DFT results

Sn in place of one Ni atom in the top plane of the Ni-terminated δ-Ni2Si(100) surface, axes b < a < c by r²SCAN+rVV10 on rescaled rev-vdW-DF2 geometries (remark: the same calculation in rev-vdW-DF2 missed its lab check on pure metals) -> segregation energy E_seg with respect to the same type of site at a depth of 4.4 Å (negative if this site is favoured) -3.88 eV
hydrogen-covered germanium (001) 2×1 surface, reaction BH3(g) + H* → BH2* + H2(g) (exchange with a surface group; the two bonds swap partners) at a surface Ge atom, A = 2.56 nm² per surface cell by r²SCAN+rVV10 (remark: not checked against measurements) -> energy of the separated products relative to the separated reactants -0.18 eV
solid Al2(C12H18N2O2)(Me)4 (C12H18N2O2 has SMILES CC([O-])=CC(C)=NCCN=C(C)C=C(C)[O-]), molecular crystal, SG P-1, 1 f.u./primitive cell by rev-vdW-DF2 -> volumetric mass density 1.216 g/cm³, lowest optical phonon frequency ω_opt(Γ) 42 cm⁻¹
gaseous GeMe(OH)3⁺, doublet, cation of: trihydroxy(methyl)germane by ωB97X-D3(BJ) -> Hirshfeld charge on Ge 0.75 e, methyl ligand charge (Hirshfeld) 0.33 e, sum of the O and H Hirshfeld charges in each hydroxo ligand -0.03 e, Ge Hirshfeld spin population 0.13, methyl Hirshfeld spin population 0.63, integrated spin density per hydroxyl ligand (Hirshfeld partitioning) 0.08